Computed values

β-MgPd₃ (Pm3̄m), grain-boundary-free, perfectly rough surfaces (p = 0), orientationally averaged by r2SCAN with spin–orbit coupling + a Boltzmann size-effect model (remark: not checked against measurements; its bulk resistivity comes from a calculation that missed its lab check) => 295 K resistivity of a 5 nm-thick film 18.7 μΩ-cm, 295 K resistivity of a 10 nm-thick film 14.2 μΩ-cm, 295 K resistivity of a 20 nm-thick film 11.6 μΩ-cm, 295 K resistivity of a 50 nm-thick film 9.96 μΩ-cm
low-density amorphous InGaZnO₄ (5.24 g/cm³) with one O atom replaced by Cl, O site, d(O–Zn) = 2.02, 2.04 Å and d(O–In) = 2.22, 2.23 Å in the defect-free cell, E_F = E_CBM, chemical potentials from ½Cl₂ and ½O₂ by HISS (remark: a learned potential made the glass; not checked against measurements; one site in one model) => formation energy at charge +1 1.59 eV, formation energy at charge -1 2.47 eV
antipolar orthorhombic (Pbca) Hf0.5Zr0.5O2 with Y on 9.38% of the cation sites and P on 9.38% of the cation sites, stress-free, one quasi-random Hf13Zr13Y3P3O64 cell by r2SCAN+rVV10 (remark: not checked against measurements; a more distorted form of the stress-free monoclinic phase is lower) => total energy difference with respect to the monoclinic polymorph 33.9 meV per formula unit
gaseous [BiI3]2 by PBE0-D3(BJ) => r_min(Bi–I), centre to ligand 2.813 Å, longest Bi-I bond length, centre to ligand 3.659 Å, partial charge on the central Bi from IAO population analysis 0.69 e, q(Bi) of the central atom from Bader analysis 1.09 e, interatomic distance between the two central atoms 4.182 Å